First-principles data

DFT (LDA) predicts that In4AsP2Sb [P-42m] has a formation energy of -0.16 eV per atom.

DFT (LDA) gives 3R-GaSe (remark: doubtful: it includes the strain energy of another functional's geometry) a formation energy of -0.53 eV per atom. Measurements on GaSe (phase not stated) find a formation enthalpy of -161.2 kJ/mol.

PBE+D3(BJ) predicts that Hf2SSe2Te [P3m1] has a formation energy of -1.28 eV per atom.

DFT-r2SCAN gives YAlO3 [R-3c] a formation energy of -3.68 eV per atom. When YAlO3 (perovskite, Pnma) is measured, the formation enthalpy is -1813.4 kJ/mol (298 K).

PBE+D4 gives GaInO3 [R-3] (remark: doubtful: it includes the strain energy of another functional's geometry) a formation energy of -1.78 eV per atom.

DFT-r2SCAN gives SnGeSTe [Cm] (remark: doubtful: it includes the strain energy of another functional's geometry) a formation energy of -0.20 eV per atom.

MACE-MPA-0 (machine-learned potential) gives Y2ScIn2N5 [Immm] a formation energy of -0.96 eV per atom.

LAK predicts that ordered Sn0.25Si0.75C [P-43m] has a formation energy of 0.08 eV per atom.